Formula, Space group, Functional, Result
PtScSi₂, Pnma, DFT-r2SCAN, V/N 17.0 Å³/atom
V₂BaSiO₈, P-3, DFT-r2SCAN, bulk modulus B 41 GPa
SrPdAu4, F-43m, DFT-r2SCAN, number of electrons in occupied 4d states per Pd atom 9.7; occupied Pd 4d band center relative to the Fermi level -1.50 eV; number of electrons in occupied 5d states per Au atom 9.7; occupied Au 5d band center relative to the Fermi level -4.57 eV
HfCu₄Te₄, I-42m, r2SCAN+rVV10, energy above the convex hull 54 meV per atom; cohesive energy 4.02 eV atom⁻¹; density ρ 7.19 g/cm3; formation enthalpy with spin-orbit coupling -0.325 eV atom⁻¹